Simulation summary

Ta3B4 in Immm by GAM => DOS within ~0.4 eV of EF 0.253 states/eV per atom
CuCd2AlSe4 in I-42m by r2SCAN => directionally averaged hole effective mass (harmonic mean) 0.638 m₀
3R-NbS2 by GFN1-xTB (tight binding) (remark: doubtful: it relaxed to a cell whose proportions differ from the given one's by over 8%) => DOS within ~0.2 eV of EF 1.401 states/eV per atom, mean magnitude of the group velocity on the Fermi surface 1.160 10⁵ m/s
Cu3Al5 in Cmm2 by PBEsol => e-ph coupling constant 0.344, mean free path le of conduction electrons at 300 K 13.86 nm
Ba2AlTaO6 in Fm-3m by HSE06 => min. optical phonon freq. at Γ (imag. as negative) 138.2 cm⁻¹
CaRhAlSi2 in I-4m2 by HSE06 => DOS within ~0.2 eV of EF 0.219 states/eV per atom, Hill shear modulus 66.20 GPa, Young's modulus (Voigt–Reuss–Hill average) 166.5 GPa, elastic constant C11 179.2 GPa, elastic constant C12 64.71 GPa, elastic constant C13 79.65 GPa
Ba2Au in P-3m1 by PBEsol => calculated band gap 0.00 eV
A15 Mo3Sn in Pm-3n by HSE12s => DOS within ~0.4 eV of EF 0.444 states/eV per atom
Zn5S4Se in Imm2 by Stillinger-Weber (force field) => volume 20.5 Å3/atom
CuPO4 in I-4 by r2SCAN => volume 11.9 Å3/atom
KLi2SeCl in I4mm by SCAN+rVV10 => volume 22.4 Å3/atom
MgCrH6 in R-3 by PBEsol => crystal density 2.772 g cm⁻³, average nearest-neighbor distance 1.752 Å, c 7.202 Å, ⟨dNN⟩ (H site, 2-fold coordination) 1.711 Å
BAlAs2 in Pmm2, (001)-plane biaxial strain: +3%, cell clamped out of plane by PET-OMat-S+D3(BJ) (machine-learned potential) => E(ε) − E(0) 20.66 meV/atom, mean in-plane normal stress in the tension-positive convention 5.762 GPa
LuCuSe2 in Pnma by r2SCAN => min. optical phonon freq. at Γ (imag. as negative) 34.16 cm⁻¹, Tr(κL)/3 at 300 K 1.220 W/m-K, κl,avg (300 K, no isotope scattering) 1.222 W/m-K
ZrAuZn4 in P6/mmm, biaxially strained by +1.6% in the (11-20) plane by PBEsol (remark: without LO-TO splitting) => highest phonon wavenumber at q = 0 (without LO–TO splitting) 226 cm⁻¹
CuYS2 in Pnma by LDA (remark: doubtful: it includes the strain energy of another functional's geometry) => E_form -1.49 eV atom⁻¹